DFT results

## AlSiTe3 (P-31m), electrons in the conduction band
r²SCAN+SOC results
(S²σ/τ)_max at T = 300 K: 13 ×10¹⁰ W/(m K² s)
(S²σ/τ)_max at T = 600 K: 39 ×10¹⁰ W/(m K² s)
(S²σ/τ)_max at T = 900 K: 63 ×10¹⁰ W/(m K² s)

## ordered SiTe1.5S0.5 (Cm), electrons in the conduction band
HSE06+SOC results
absolute Seebeck coefficient S(T = 300 K) at doping level N = 1e+18 cm⁻³: -414 μV/K
absolute Seebeck coefficient S(T = 300 K) at doping level N = 1e+19 cm⁻³: -222 μV/K
absolute Seebeck coefficient S(T = 300 K) at doping level N = 1e+20 cm⁻³: -74 μV/K

## MgCdSeS (P3m1)
r²SCAN+rVV10 results
E_f: -1.15 eV per atom

## Ag7AlF12 (P-1)
r²SCAN results
remark: without LO-TO splitting
highest phonon wavenumber at q = 0 (without LO–TO splitting): 570 1/cm

## BiCuS (P1)
r²SCAN results
E_f: -0.17 eV per atom

## YAgCr2O8 (I-4)
r²SCAN results
largest component of the Pockels tensor: 3.21 pm/V
largest EO figure of merit n³r: 43.0 pm/V
highest n³r normalized by the relative permittivity in the field direction: 2.84 pm/V

## Ti8CuAg3 (P4/mmm)
r²SCAN results
highest phonon energy ħω_max: 38 meV

## BaGeB2Se6 (P1), 300 K
r²SCAN results
median heat-carrier MFP: 35 nm
median group velocity of heat-carrying phonons: 2.0 km/s
median phonon scattering time for heat-carrying modes: 15 ps